Computed values

- Ti3Se (Cmcm): PBEsol+DMFT at 600 K with a fixed double counting, paramagnetic calculated paramagnetic-phase band gap from dynamical mean-field theory 0.0 eV, DMFT mass enhancement 1/Z 1.23, DMFT Sommerfeld coefficient Cel/T per formula unit 8.8 mJ/(mol K²), maximum root-mean-square z component of the instantaneous local moment in DMFT 1.67 μB, largest long-time local moment (z component, paramagnetic DMFT) 0.18 μB
- Fe6GeB2 (C2/m), (110) surface, another cut: DFT-r2SCAN E_vac − EF 4.86 eV